First-principles data

Calculations on Zn$_2$Pd$_2$La$_4$BC (I4/mmm) (under uniaxial strain of -2.4% in the [100] direction) with PBEsol yield a minimum optical phonon frequency ω$_{min}$ at the Γ point (imaginary modes negative) of -35.31 1/cm.